DFT results

At the hybrid DFT (HSE06) level, β-Ca₃N₂ shows a net spin moment of 0.0 Bohr magnetons per atom.

According to DFT (r2SCAN), a (112)-oriented SrZn₃Ga surface (I4mm) has a γ_surf of 0.9 J/m^2.

At the DFT (r2SCAN) level, a (512̄)-oriented AgCdGaSe₃ surface (Cm) shows a γ_surf of 0.3 J/m^2.

According to RPBE, the (20-1) surface of SrPd3P2 (C2/m) has a γ_surf of 0.7 J/m^2.

According to DFT (r2SCAN), Brᵢ in Hf₂TaC₂ (C2/c) has a Br binding energy (one added atom) of -1.63 eV, a volume change on inserting one Br atom of 16.8 Å3 and a ΔM_tot of the cell on adding one Br atom of 0.00 μB.

At the DFT (r2SCAN) level, MnPt₆Cu (Fm3̄m) shows an atomic volume of 15 Å³ per atom.

At the the study of adsorption in the RPA (on RPBE's orbitals and structures) level, a (0001)-oriented MAX-phase V₂GeC surface shows a RPA energy of atop CO relative to its most stable non-atop site of 0.38 eV.

At the DFT (r2SCAN) level, ScTaRu₂ (Fm3̄m) shows a calculated energy band gap of 0.0 eV.

At the DFT (r2SCAN) level, a (010)-oriented LuNiGa₄ surface (Cmcm) (spin-unpolarized) shows a γ_surf of 1.2 J/m^2.

At the DFT (r2SCAN) level, Sc₃MgC (Pm3̄m) shows a largest atomic magnetic moment of 0.15 μB, a μ_0M_s of 0.12 T, a modulus of the electron spin polarization P(EF) of 27 % and an energy of the lowest non-ferromagnetic order relative to the ferromagnetic state of 12 meV per magnetic atom.

At the r2SCAN+rVV10 level, the (11-3) surface of Na2PdBr6 (P21/c) shows a γ_surf of 0.2 J/m^2.

At the DFT (r2SCAN) level, a (221)-oriented Mn₃Pt₅ surface (Cmmm) shows an Ead (intact H₂S, r2SCAN) of -0.49 eV.

At the DFT (r2SCAN) level, a (100)-oriented GaAlP₂ surface (P4̄m2) shows a γ_surf of 1.0 J/m^2.

According to DFT (r2SCAN), a (114)-oriented Ca₄Hg₃Sb surface (I4/mmm) has a work function Φ of 3.1 eV.

At the r2SCAN+rVV10 level, Ba2CuO3 (Immm) shows a mass per unit volume of 6.37 g/cm^3, an E_hull (compound itself excluded from the hull) of -36 meV atom⁻¹ and a cohesive energy Ec of 5.11 eV/atom.

At the the study of doping limits (r2SCAN+rVV10, against HSE06's band edges) level, Ba₂CdAs₂ (Cmc2₁) shows an n-type doping limit below the conduction band minimum of -0.306 eV and a Fermi-level limit for hole doping, measured upward from the top of the valence band of -0.29 eV.